* Zr2Ta2WC5 (C2/m), neutral Zr vacancy, 30-atom cell, from the pure elements: r²SCAN+rVV10+SOC (remark: doubtful: it includes the strain energy of another functional's geometry) defect formation energy 5.73 eV
* Zr2TaSnSe8, neutral Ta-on-Zr antisite (site 1 of 2) in a sheet, 36-atom cell: MS-B86bl work function 5.27 eV
* RuNbO4 (R-3m), neutral Nb-on-Ru antisite, 24-atom cell: vdW-DF-C09 density of states within about 0.4 eV of the Fermi level 0.710 states/eV per atom
* TiSiC2 (P3m1, #156), Ga dopant on a Si site (GaSi), on 1 of 9 sublattice sites: AM05 (remark: doubtful: it includes the strain energy of another functional's geometry) substitution energy 2.12 eV
* MgCuSiO4 (Imma): HSE largest spin moment on one atom 0.750 μB
* NaSrBi (P-62m, #189): HSE calculated smallest direct gap 0.729 eV
* Pb4Cd3Te3Se4 (Cm, #8): r²SCAN hole mass (harmonic mean over directions) 0.245 m_e
* Co8NiB2Si4 (I-42m, #121), neutral Co-on-B antisite defect (CoB), supercell size: 30 atoms: GGA-PBEsol mean outward shift of the defect site's first shell of neighbours 0.114 Å, largest shift of a host atom 0.177 Å
* Y2AgCu4Ga3 (C222, #21), Sn dopant on a Ga site (SnGa) (4-fold site), on 1 of 9 sublattice sites: r²SCAN density of states within about 0.4 eV of the Fermi level 0.494 states/eV per atom
* ordered GaP0.2Sb0.8 (100) surface (Imm2, #44), film 4.2 angstroms in thickness: r²SCAN mean distance to the nearest neighbour 2.486 Å, distance between the film's outermost nuclei 3.062 Å, shortest distance between two atoms 2.289 Å
* MoVPt2Se8 (P2, #3), neutral vacant Pt site (Va_Pt) (site 1 of 2), supercell size: 24 atoms: BEEF-vdW net spin moment of the cell 0.001 μB, largest spin moment on one atom 0.001 μB
* CdTe (cadmium telluride) (Pbca, #61), (010) surface plane, film 18.4 angstroms in thickness: HSE surface energy 0.15 J/m²
* Na2BiSbTe4 (P2/m, #10), Si dopant on a Sb site (SiSb), on 1 of 4 sublattice sites: r²SCAN+rVV10 calculated widest gap near the Fermi level 0.570 eV, calculated gap between filled and empty levels 0.114 eV
* Nb2Cr3Co (R-3m, #166), Fe dopant on a Co site (FeCo), on 1 of 4 sublattice sites: GAM (remark: doubtful: it includes the strain energy of another functional's geometry) substitution energy -0.70 eV
* Ga8PAs6Sb (Pm, #6), neutral vacant Ga site (VGa) (site 3 of 8), 32-atom cell, chemical potentials of the pure elements: PET-OMat-S (machine-learned potential) defect formation energy 2.80 eV
* Ga2BN3 (100) surface (Imm2, #44), film 8.8 angstroms in thickness: GGA-PBEsol electron affinity 3.46 eV
* Ti10Al3Sb3 (P-62m), neutral Sb vacancy, 32-atom cell, from the pure elements: HSE (remark: doubtful: it includes the strain energy of another functional's geometry) defect formation energy 4.62 eV
* Au3Ga2Al, film with its surfaces parallel to the (001) planes, film thickness ca. 10 Å, Miller indices {001} in the underlying tetragonal lattice, Cu substitution at the outermost Au positions: HSE density of states within about 0.2 eV of the Fermi level 0.169 states/eV per atom
* CrPt5 (101) surface (P4/mmm, #123), film 10.6 angstroms in thickness: r²SCAN mean distance to the nearest neighbour 2.642 Å, distance between the film's outermost nuclei 9.695 Å, shortest distance between two atoms 2.581 Å
* B2 ScCo (110) surface, film 10.9 angstroms in thickness: GGA-PBEsol (remark: doubtful) work function 3.91 eV
* Ga3NAs2 (Pmm2, #25), neutral As-on-Ga antisite defect (AsGa) (site 1 of 4), supercell size: 24 atoms: r²SCAN (remark: doubtful: the result may have an error that comes from the set-up or the analysis) mean outward shift of the defect site's first shell of neighbours 0.254 Å
* Rh2Pt (100) surface (I4/mmm, #139), film 9.5 angstroms in thickness: HSE12 calculated band gap 0.00 eV
* TlIn4I5 (R-3m, #166), neutral In-on-I antisite defect (InI) (site 1 of 3), 30-atom cell, chemical potentials of the pure elements: HSE (remark: doubtful: it includes the strain energy of another functional's geometry) defect formation energy 3.01 eV
* ScVB4 (11-20) surface (P6/mmm, #191), film 7.6 angstroms in thickness: HSE density of states within about 0.2 eV of the Fermi level 0.277 states/eV per atom
* Cd2SnZn2Te5 (Cm, #8), neutral vacant Te site (VTe) (next to 2 Zn), supercell size: 30 atoms: HSE calculated widest gap near the Fermi level 1.056 eV, calculated gap between filled and empty levels 1.056 eV
* TaWMo (110) surface (I4mm, #107), film 13.5 angstroms in thickness: WC calculated band gap 0.00 eV
* Co7Cu (Imm2), (100) surface, 4.9 Å film: r²SCAN surface energy 2.44 J/m²
* Mg7InSn2 (100) surface (I4/mmm, #139), film 4.8 angstroms in thickness: GGA-PBEsol surface energy 0.65 J/m²
* ScRhGe (P-62m, #189): HSE density of states within about 0.4 eV of the Fermi level 0.271 states/eV per atom
* CaF2 (calcium fluoride) (P-62m, #189), neutral H in an interstitial position (H_i), supercell size: 27 atoms: r²SCAN largest shift of a host atom 0.561 Å
* Au6Sn2Bi3Sb (Amm2): r²SCAN energy of formation -0.02 eV per atom
* Ti2TaNi2Al5 (P4/mbm), (101) surface, 3.6 Å film: PET-OMat-S (machine-learned potential) surface energy 1.75 J/m²